According to hybrid DFT (HSE06), a substitutional Mn impurity at the Ag site (4-fold site) in Ag₆SiSO₈ in I4₁/amd, #141 (substituted fraction x = 1/12) (remark: doubtful: the moment doesn't fit the electron count, so bands are partly filled on this k-mesh) has a calculated largest spacing between adjacent energy levels near the Fermi level of 0.676 eV, a calculated HOMO-LUMO energy gap ΔEHL of 0.000 eV, a total spin moment per cell of 5 Bohr magnetons and a highest spin moment of any atom of 4.604 Bohr magnetons. At the hybrid DFT (HSE06) level, CrTl₂AgCl₆ in C2/m, #12 shows a magnetization M of 0.30 μ_B/atom.